Calculated properties

hydroxylated (111)-oriented slab of bixbyite Y2O3 with 3.1 bridged OH groups per nm², surface Y atom (bonded to 5 O, and to 2 O of the adsorbate; 1.4 Å below the adsorbate-free surface's top heavy atom) beside reacted acetylacetone (enol) (split into C5H7O2 (on Y) and H (on O)), adsorbate coverage of 0.52 per nm²; HSE06 ΔSCF on r2SCAN+rVV10 geometries (remark: its lab check passed, but had no case like this; other products may be lower; less sure for a transition metal in a compound); yttrium 3d5/2 core-electron binding energy shift (ΔCEBE) from the same level in the substrate: 0.70 eV